{"formula": "Hf2N3", "sg": "Ia-3", "case": "H_i defect", "xc": "r2SCAN", "interstitial hydrogen binding energy [eV]": 1.31, "ΔV on adding one H atom [Å^3]": 1.9, "change in total magnetic moment of the cell on adding one H atom [μB]": 0.00}
{"formula": "Fe2GaMn", "sg": "P21/m", "case": "H_i defect", "xc": "r2SCAN", "interstitial hydrogen binding energy [eV]": 0.02, "ΔV on adding one H atom [Å^3]": 2.9, "change in total magnetic moment of the cell on adding one H atom [μB]": 0.19, "net moment loss −ΔM on addition of one H atom [μB]": -0.19}